First-principles data

IrFe8 [I4/mmm] was studied in DFT-r2SCAN (remark: doubtful: it relaxed to a cell whose proportions differ from the given one's by over 8%), where its formation energy from the elements equals 0.0 eV per atom.

A (111) slab of Pb3Yb (approximately 8 Å thick, with Sn on the outermost Pb sites) was studied in DFT (LDA), where its work function Φ equals 4.0 eV.

LaNi2PSn(100) [P4/nmm, tetragonal] (t_film = 4.3 Å) was studied in DFT-r2SCAN (remark: doubtful), where its density of states within about 0.2 eV of the Fermi energy equals 0.778 states/eV per atom.

AgCu4Zn5 [P4/mmm, tetragonal] was studied in DFT-HSE06, where its theoretical energy band gap equals 0.0 eV.

A (110) slab of AgTe2Zn (approximately 9 Å thick, with S on the outermost Te sites) was studied in DFT-PBEsol, where its theoretical energy band gap equals 0.0 eV.

Hf2Mo3Si4(010) [P21/c, monoclinic] (t_film = 6.7 Å) was studied in DFT-PBEsol, where its work function Φ equals 3.9 eV.

Within DFT-r2SCAN, Mn on the Sn site (next to 1 Ge and 3 Sn) in Ge7Sn5 [P3, trigonal] (substituted fraction x = 1/15) is found to have a unit-cell edge length a of 7.322 angstrom, a c-axis length of 7.093 angstrom, a mean dopant–neighbour distance over the 4 closest atoms of 2.619 angstrom and a relative variation of the volume per atom of -1.133 %.

In4NiSr [Cmcm, orthorhombic] was studied in PET-OMat-S (machine-learned potential), where its formation energy from the elements equals -0.3 eV per atom.